{"compound": "AlN", "space_group": "P63mc", "system": "Ga on Al's site at the I1 stacking fault on (0001), charge 0", "method": "PBEsol on r2SCAN geometries", "remark": "not checked against measurements", "segregation energy at the site closest to the fault plane (negative = bound) [eV]": -0.021, "minimum segregation energy among sites near the fault, negative if attractive [eV]": -0.055}
{"compound": "amorphous phase of Al2O3", "system": "reaction Al-O + NH3 → Al-NH2 + H-O of one molecule with one Al-O bond, single representative site, r(Al–O) = 1.91 Å, 5 O on the attacked Al, 4 Al on the leaving O, angles to the bond 91°/92°/156°", "method": "r2SCAN+rVV10", "remark": "a learned potential made the glass; the attacked bond doesn't fully break", "theoretical transition-state band gap at Γ [eV]": 4.25, "theoretical E_g (supercell, Γ, product state) [eV]": 4.34}